crystal, system, functional, remark, ΔG at 25 °C [kJ mol⁻¹]
the aqueous reaction HF + SiH3(GeH3) → GeH3F + SiH4, "undissociated molecules at 1 mol/L in pure water, no explicit solvent", PBE0-D3(BJ)/SMD//B3LYP-D4, checked against only a few measurements; the continuum hydrates HF too weakly, -25.7